When the band of the Si-O stretch of OH bonded to Si (mixed with the motion of the slab's own bonds; 4 modes per cell) at the reacting site after the step B-O-H* + HfCl4 → B-O-HfCl3* + HCl (earlier: BCl3 binds at O-H and loses Cl as HCl, then H2O replaces the grafted group's Cl with OH, releasing HCl (twice)) on α-cristobalite SiO2(101) slab bearing 4.9 single silanols (≡Si-OH) per square nanometer of surface (cell area 1.6 nm²) is calculated with r²SCAN+rVV10 (remark: the product may have lower forms), the average bond length for the stretching mode is 1.621 Å, the axial component of the bond's Cartesian interatomic force constant is 27.6 eV/Å² and the contribution of the assigned motion to the band is 69 %.
When the band of the antisymmetric Si-C stretch of C bonded to four Si (mixed with the bend of SiH bonded to C and two Si; skeletal bend at C bonded to four Si; one mode per cell) at the reacting site after the step SiH2Cl2(g) → SiHCl2* + H* (at the two atoms of one dimer (bare Si and bare C)) on silicon (001) (clean, 2x1 reconstruction) (cell area 2.4 nm²) is calculated with rev-vdW-DF2 (remark: the product may have lower forms), the average bond length for the stretching mode is 1.972 Å.